First-principles data

## non-crystalline In–Ga–Zn oxide with [In]:[Ga]:[Zn] = 2:1:1, Zn atom (bonded to 5 O; to 4 O without the defect; 2.45 Å from the defect) at interstitial H (charge +1; as a hydroxyl; nearest metals Zn at 2.5 Å, Ga at 2.5 Å, In at 2.6 Å, Ga at 2.7 Å and In at 2.8 Å)
r2SCAN results
remark: not checked against measurements; a learned potential made the glass; without the cell's charged background, about 0.2 eV higher per unit of positive charge; with the core hole its sign may differ
Zn 1s BE shift (initial state only) vs. mean Zn BE of the defect-free film: 0.18 eV
ΔE_B(Zn 1s, initial state) with respect to the same site in the defect-free cell: 0.34 eV

## the reaction CH2NC* → CHNC* + H* on Ni(111)
r2SCAN+rVV10//rev-vdW-DF2 results
remark: the same calculation in rev-vdW-DF2 missed its lab check
activation energy from the adsorbed reactant: 0.50 eV

## MoO3⁻(g) → MoO2⁻(g) + O(g)
ωB97M-V//ωB97X-D3(BJ) results
remark: not checked against measurements
dissociation energy D_0: 6.86 eV

## Ni5Ge3 [C2/c], r2SCAN structure, axes c < b < a
r2SCAN+SOC + Boltzmann transport with a constant mean free path results
remark: the same calculation in r2SCAN missed its lab check
ordinary Hall coefficient R_0 in the weak-field limit at 295 K, averaged over directions (negative for electron-like carriers): 0.578 ×10⁻¹⁰ m³/C

## Al at Ti's lattice site in an m-HfO2(001) stack between TiN(111) electrodes, in the electrode's outer plane at interface 1, at a site bonded to 1 Hf + 3 N + 1 O, 6.3×10¹³ per cm²
HSE06 results
remark: one site in one model
Q_Bader(Al): 1.32 e

## rhenium [P6_3/mmc], dissolved Co
RPBE on r2SCAN geometries results
remark: the same calculation in r2SCAN missed its lab check on differences between solutes
Q_vac (equilibrium, from the most stable site): 4.90 eV

## adsorbed TaI5 on hydroxylated alpha-Al2O3(0001), 15.3 bridging OH/nm², coverage 0.73 per nm², intact
r2SCAN+rVV10 results
remark: a bond of the surface opens
q_ads (Bader, net): -0.28 e
adsorption-induced vacuum level shift: 2.68 eV

## gaseous InBr3(C2H4), name: tribromo(ethylene)indium
binary-encounter-Bethe (BEB) theory on Hartree-Fock orbitals with an ωB97M-V threshold results
remark: not checked against measurements
12 eV total electron ionisation (EI) cross-section: 1.16 Å²
15 eV total electron ionisation (EI) cross-section: 4.38 Å²
20 eV total electron ionisation (EI) cross-section: 9.33 Å²
30 eV total electron ionisation (EI) cross-section: 15.4 Å²
50 eV total electron ionisation (EI) cross-section: 19.9 Å²
70 eV total electron ionisation (EI) cross-section: 20.5 Å²

## MoSi2 [I4/mmm], Mn on Mo's site
RPBE results
remark: it's magnetic in only some functionals
m_loc(Mn defect), sign relative to the total moment of the cell: 0.58 μB

## Cu2O(100) with 5.6 bridging OH per nm² (a model of copper's native oxide), reaction C6H11* + H2O → C6H12O + H* at a full inhibitor layer of 3-hexyne (bound by hexyne + H* → C6H11*; 2.8 per nm²), 1.43 nm² cell, gas at 10 Pa
transition-state theory on HSE06-D3(BJ)//r2SCAN+rVV10 results
remark: r2SCAN+rVV10 missed its lab check on layers' densities and losses; a higher saddle may lie on the way; with estimated vibrations
common logarithm of the net per-site reaction rate in s⁻¹ at 150 °C, competition from other reactions ignored: -21.9
common logarithm of the net per-site reaction rate in s⁻¹ at 250 °C, competition from other reactions ignored: -17.7
common logarithm of the net per-site reaction rate in s⁻¹ at 350 °C, competition from other reactions ignored: -14.7
common logarithm of the net per-site reaction rate in s⁻¹ at 450 °C, competition from other reactions ignored: -12.6

## low-density non-crystalline InGaZnO4 (mass density 5.24 g/cm³), Zn atom (bonded to 4 O; 3.43 Å from the defect) at interstitial H (charge +1; as a hydroxyl; nearest metals Ga at 2.4 Å, In at 2.6 Å, Zn at 3.2 Å, Zn at 3.4 Å and Ga at 3.8 Å)
LAK on r2SCAN geometries results
remark: such values missed their lab check; a learned potential made the glass; the structure isn't a minimum in HSE06
⁶⁷Zn quadrupolar coupling constant C_Q: 27.8 MHz

## Rh(PF3)4(a) → Rh(PF3)3(a) + PF3(a) on the rhodium (111) surface
harmonic transition-state theory on r2SCAN+rVV10//rev-vdW-DF2 results
remark: the same calculation in rev-vdW-DF2 missed its lab check on barriers; a bond is so stretched that an adsorbate may be little more than its pieces; the slab's lower magnetic state isn't used
log10 of the reverse rate constant in s⁻¹ at 300 °C, per site at unit coverages: -3.0

## ZrN [Fm-3m], randomly placed Al atoms on Zr sites, 5.8 per 100 lattice sites, or 12% of the Zr sites
PBEsol results
root-mean-square displacement of atoms from their ideal lattice positions: 0.08 angstrom
largest principal strain against the perfect crystal at equal volume (in any cell, uncertain by up to 2 points): 0.3 %

## bare Ru(0001), In atom (in ClIn; bonded to Cl, and to 3 Ru of the surface) of reacted InCl3 (split into ClIn (on Ru) and 2 × Cl (on Ru)), coverage 0.99 per nm²
r2SCAN on r2SCAN+rVV10 geometries results
remark: other products may be lower
initial-state Bader charge of In (no core hole): 0.79 e
Q_Bader of In (final state, incl. core-hole charge): 0.77 e
ΔN_Bader of the adsorbate (core-hole state minus ground state, overestimates charge transfer): 1.00

## anatase TiO2, (100) film at +0.5% biaxial strain, space group Imma
r2SCAN+rVV10 results
remark: not checked against measurements
strain energy relative to the unstrained cell: 1.7 meV per formula unit
mean biaxial stress (negative if compressive): 1.5 GPa

## (-111)-oriented monoclinic HfO2 after surface hydroxylation (2.3 × 10¹⁴ terminal and 2.3 × 10¹⁴ bridging OH groups/cm²), C atom (in C4H12NSi; bonded to 3 H and Si; one of 2 alike) of the adsorbed product of the step O-H* + SiMe2(NMe2)2 → O-SiMe2(NMe2)* + HNMe2, coverage 0.76 per nm²
PBEsol ΔSCF on r2SCAN+rVV10 geometries results
remark: its lab check passed, but had no case like this; the product may have lower forms
C 1s XPS binding energy referred to the vacuum level of the surface before adsorption and calibrated to a single measured peak: 289.38 eV

## N DB with three Ga back bonds near the Al2O3/(0001) Al0.25Ga0.75N interface, 1.0 Å into the Al0.25Ga0.75N from interface 2, the N face, (000-1), of Al0.25Ga0.75N against Al2O3, total charge +1, reaction: among the atoms of N-H + H on an anion, a step that breaks N-H and O-H and forms N-H and O-H
HISS + transition-state theory with a kT/h prefactor results
remark: one path at one site in one model; a more direct path may be much lower; a higher saddle may be missing; more than one step, with one saddle converged; not checked against measurements
log10 of the ZPE-corrected forward rate constant in s⁻¹ at 125 °C: -16.3
log10 of the ZPE-corrected forward rate constant in s⁻¹ at 400 °C: -4.2
log10 of the ZPE-corrected reverse rate constant in s⁻¹ at 125 °C: -16.3
log10 of the ZPE-corrected reverse rate constant in s⁻¹ at 400 °C: -4.2

## unsupported 8-cation-layer ZrO2 (011) slab cleaved from the centrosymmetric orthorhombic Pbcn phase, indexed on a 5.0 × 5.6 × 5.2 Å cell, with 3 H2O taken up on each face per 38 Å² cell
r2SCAN+rVV10 results
remark: not checked against measurements; the Pbcn crystal isn't quite a minimum
σ_surf along the 5.03 Å cell vector (tension-positive convention): 1.38 N/m
surface stress in the in-plane direction orthogonal to the 5.03 Å edge of the surface cell (positive values tensile): 3.87 N/m
absolute shear surface stress along the 5.03 Å lattice vector: 0.31 N/m

## atomic H adlayer on Hf/N-terminated HfN(100), 1.03 nm² cell
r2SCAN+rVV10//rev-vdW-DF2 results
remark: not checked against measurements; the program warned about an electronic state
average formation energy per adsorbate with respect to H2 gas, 17.5 adsorbates/nm²: -0.34 eV
average formation energy per adsorbate with respect to H2 gas, 19.5 adsorbates/nm²: -0.33 eV
average formation energy per adsorbate with respect to H2 gas, 23.4 adsorbates/nm²: -0.24 eV

## N-doped amorphous In-Zn-O (one N_O, In:Zn = 2:1), at an O site originally bonded to In at 2.05 Å, In at 2.10 Å, In at 2.20 Å, In at 2.34 Å, Fermi level at the conduction band minimum, against ½N2 and ½O2
r2SCAN results
remark: a learned potential made the glass; not checked against measurements, and a related check on crystals missed; one site in one model
formation energy in charge state +1: 4.65 eV

## amorphous AlN, reaction Al-N + HF → Al-F + H-N of one molecule with one Al-N bond, at one 1.86 Å bond picked for a low product, with the attacked Al bonded to 4 N, and the leaving N to 4 Al at angles of 94°, 101° and 139° to the bond
PBE0-D3(BJ) on r2SCAN+rVV10 geometries results
remark: the same calculation in r2SCAN+rVV10 missed its lab check on reaction energies; a learned potential made the glass; other bonds change too; the search is unsure in glasses with a metal; the molecule falls apart with no barrier; the attacked bond doesn't fully break
ΔE_r with respect to the isolated gas molecule and the empty glass host (exothermic if < 0): -2.69 eV

## amorphous In-Zn oxide (In:Zn = 1:1), O atom (bonded to 3 In and 1 Zn; to 2 In and 2 Zn without the defect; 3.47 Å from the defect) at an O vacancy (charge 0; the missing O was bonded to 2 In and 1 Zn; nearest metals In at 1.7 Å, Zn at 2.0 Å, In at 2.2 Å, In at 3.1 Å and Zn at 3.8 Å)
r2SCAN results
remark: not checked against measurements; a learned potential made the glass; with the core hole its sign may differ
O 1s BE shift (initial state only) vs. mean O BE of the defect-free film: 0.19 eV
ΔE_B(O 1s, initial state) with respect to the same site in the defect-free cell: -0.15 eV

## third transition state for Ga–Sb bond cleavage in Ga(OH)2(H2O)-SbH2 (GaSb cluster model) by HF in water, 3 further explicit waters, etchant at 1 mol/L, a path on which the metal first binds the new group; at this point: H transfer
B3LYP-D4/C-PCM results
d(Ga–Sb) for the bond to the leaving group: 4.188 angstrom
magnitude of the imaginary frequency ν‡: 1288 cm^-1

## bare Pt(111) slab, inhibitor layer of aniline (bound by aniline → aniline*), 1.67 nm² cell
optB88-vdW//r2SCAN+rVV10 results
remark: r2SCAN+rVV10 missed its lab check on layers' densities and losses
θ_sat, until sites run out or further molecules gain over 1.0 eV less than the first: 1.8 molecules per nm²